{"formula": "amorphous indium gallium zinc oxide with an atomic ratio of In:Ga:Zn = 2:1:1", "case": "O atom (bonded to 1 In and 2 Ga; 2.87 Å from the defect) at an O vacancy (charge 0; the missing O was bonded to 1 In, 1 Ga and 1 Zn; nearest metals Ga at 1.5 Å, In at 1.7 Å, Zn at 2.0 Å, Ga at 3.1 Å and Zn at 3.5 Å)", "xc": "r²SCAN", "remark": "such values missed their lab check; a learned potential made the glass", "quadrupole coupling C_Q of ¹⁷O [MHz]": 5.75, "field-gradient asymmetry η": 0.48}
{"formula": "amorphous-phase InGaZnO4", "case": "O atom (bonded to 1 In, 1 Ga and 2 Zn; 3.41 Å from the defect) at an O vacancy holding one H (charge +1; as H on metal; the missing O was bonded to 1 In, 1 Ga and 1 Zn; nearest metals Ga at 1.7 Å, Zn at 2.1 Å, In at 2.3 Å, Zn at 2.8 Å and Zn at 3.0 Å)", "xc": "HSE06 on r2SCAN geometries", "remark": "such values missed their lab check; a learned potential made the glass", "quadrupole coupling C_Q of ¹⁷O [MHz]": 2.83}
{"formula": "amorphous-phase Ga2O3", "case": "O atom (bonded to 3 Ga; 2.60 Å from the defect) at an O vacancy holding two H (charge 0; as two H on metals; the missing O was bonded to 3 Ga; nearest metals Ga at 1.8 Å, Ga at 1.8 Å, Ga at 2.5 Å, Ga at 3.1 Å and Ga at 3.5 Å)", "xc": "LAK on r2SCAN geometries", "remark": "such values missed their lab check; a learned potential made the glass", "quadrupole coupling C_Q of ¹⁷O [MHz]": 6.05}
{"formula": "amorphous Ga-Zn oxide (Ga:Zn = 1:2)", "case": "O atom (bonded to 1 Ga and 2 Zn; 3.53 Å from the defect) at an O vacancy (charge 0; the missing O was bonded to 2 Ga and 2 Zn; nearest metals Ga at 1.6 Å, Ga at 1.7 Å, Zn at 2.6 Å, Zn at 2.8 Å and Zn at 3.3 Å)", "xc": "r²SCAN", "remark": "such values missed their lab check; a learned potential made the glass; includes a lasting rearrangement of the glass", "quadrupole coupling C_Q of ¹⁷O [MHz]": 3.93, "field-gradient asymmetry η": 0.05}
{"formula": "amorphous indium gallium zinc oxide with an atomic ratio of In:Ga:Zn = 10:1:1", "case": "O atom (bonded to 4 In; 3.34 Å from the defect) at an O vacancy holding one H (charge +1; as H on metal; the missing O was bonded to 3 In; nearest metals In at 1.9 Å, In at 2.2 Å, In at 2.8 Å, In at 3.3 Å and In at 3.6 Å)", "xc": "r²SCAN", "remark": "such values missed their lab check; a learned potential made the glass; the sign means little, as η is near 1", "quadrupole coupling C_Q of ¹⁷O [MHz]": -2.23, "field-gradient asymmetry η": 0.99}
{"formula": "amorphous-phase In2O3", "case": "O atom (bonded to 3 In at 2.06 to 2.18 Å), defect-free, melt-quenched sample 3", "xc": "HSE06 on r2SCAN geometries", "remark": "such values missed their lab check; a learned potential made the glass", "quadrupole coupling C_Q of ¹⁷O [MHz]": 3.14}
{"formula": "a-Ga-Zn-O (cation ratio Ga:Zn = 5:1)", "case": "O atom (bonded to 2 Ga and 1 Zn at 1.82 to 1.90 Å), defect-free, melt-quenched sample 1", "xc": "r2SCAN with semicore states", "remark": "such values missed their lab check; a learned potential made the glass", "quadrupole coupling C_Q of ¹⁷O [MHz]": 6.03}
{"formula": "a-Ga-Zn-O (cation ratio Ga:Zn = 1:5)", "case": "O atom (bonded to 1 Ga and 2 Zn; 3.79 Å from the defect) at an O vacancy holding two H (charge 0; as two H on metals; the missing O was bonded to 4 Zn; nearest metals Zn at 1.7 Å, Zn at 1.8 Å, Zn at 2.8 Å, Zn at 2.9 Å and Zn at 3.7 Å)", "xc": "r²SCAN", "remark": "such values missed their lab check; a learned potential made the glass", "quadrupole coupling C_Q of ¹⁷O [MHz]": 5.63, "field-gradient asymmetry η": 0.52}
{"formula": "amorphous In-Zn oxide (In:Zn = 1:5)", "case": "O atom (bonded to 1 In and 3 Zn at 2.03 to 2.21 Å), defect-free, quenched sample 2", "xc": "r²SCAN", "remark": "such values missed their lab check; a learned potential made the glass", "quadrupole coupling C_Q of ¹⁷O [MHz]": -2.09, "field-gradient asymmetry η": 0.83}
{"formula": "amorphous indium gallium zinc oxide with an atomic ratio of In:Ga:Zn = 5:1:6", "case": "O atom (bonded to 3 In and 1 Zn; to 4 In and 1 Zn without the defect; 1.99 Å from the defect) at an O vacancy (charge +2; the missing O was bonded to 4 In; nearest metals In at 1.7 Å, In at 2.1 Å, In at 2.3 Å, In at 2.5 Å and Zn at 3.2 Å)", "xc": "r²SCAN", "remark": "such values missed their lab check; a learned potential made the glass; includes a lasting rearrangement of the glass", "quadrupole coupling C_Q of ¹⁷O [MHz]": 1.81, "field-gradient asymmetry η": 0.49}
{"formula": "amorphous In-Ga-Zn oxide (In:Ga:Zn = 5:1:3)", "case": "O atom (bonded to 3 In and 1 Zn; 2.66 Å from the defect) at interstitial H (charge -1; as H on metal; nearest metals Zn at 1.7 Å, In at 1.7 Å, Zn at 2.5 Å, In at 3.1 Å and In at 3.3 Å)", "xc": "HSE06 on r2SCAN geometries", "remark": "such values missed their lab check; a learned potential made the glass; usually not the lowest form at this charge", "quadrupole coupling C_Q of ¹⁷O [MHz]": -1.31}
{"formula": "amorphous In-Ga-Zn oxide (In:Ga:Zn = 4:2:3)", "case": "O atom (bonded to 2 In and 2 Zn at 1.98 to 2.22 Å), defect-free, quenched sample 2", "xc": "r²SCAN", "remark": "such values missed their lab check; a learned potential made the glass", "quadrupole coupling C_Q of ¹⁷O [MHz]": 1.47, "field-gradient asymmetry η": 0.61}
{"formula": "a-In-Zn-O (cation ratio In:Zn = 2:1)", "case": "O atom (bonded to 1 In and 2 Zn; 2.74 Å from the defect) at interstitial H (charge -1; as H on metal; nearest metals In at 1.9 Å, In at 1.9 Å, In at 3.0 Å, In at 3.1 Å and In at 3.4 Å)", "xc": "HSE06 on r2SCAN geometries", "remark": "such values missed their lab check; a learned potential made the glass; the structure isn't a minimum in HSE06; usually not the lowest form at this charge", "quadrupole coupling C_Q of ¹⁷O [MHz]": -5.42}
{"formula": "amorphous In-Ga-Zn oxide (In:Ga:Zn = 1:1:4)", "case": "O atom (bonded to 1 In, 1 Ga and 2 Zn; 3.19 Å from the defect) at interstitial H (charge -1; as H on metal; nearest metals Zn at 1.7 Å, Zn at 1.7 Å, In at 2.8 Å, Ga at 3.0 Å and Zn at 3.4 Å)", "xc": "HSE06 on r2SCAN geometries", "remark": "such values missed their lab check; a learned potential made the glass; usually not the lowest form at this charge", "quadrupole coupling C_Q of ¹⁷O [MHz]": 3.22}
{"formula": "amorphous In-Ga-Zn oxide (In:Ga:Zn = 3:1:2)", "case": "O atom (bonded to 1 In, 1 Ga and 2 Zn at 1.91 to 2.13 Å), defect-free, quenched sample 2", "xc": "HSE06 on r2SCAN geometries", "remark": "such values missed their lab check; a learned potential made the glass", "quadrupole coupling C_Q of ¹⁷O [MHz]": -2.26}
{"formula": "amorphous In-Ga oxide (In:Ga = 3:1)", "case": "O atom (bonded to 4 In; 2.78 Å from the defect) at interstitial H (charge -1; as H on metal; nearest metals In at 1.8 Å, In at 2.1 Å, In at 3.1 Å, In at 3.5 Å and In at 3.7 Å)", "xc": "HSE06 on r2SCAN geometries", "remark": "such values missed their lab check; a learned potential made the glass; usually not the lowest form at this charge", "quadrupole coupling C_Q of ¹⁷O [MHz]": 2.06}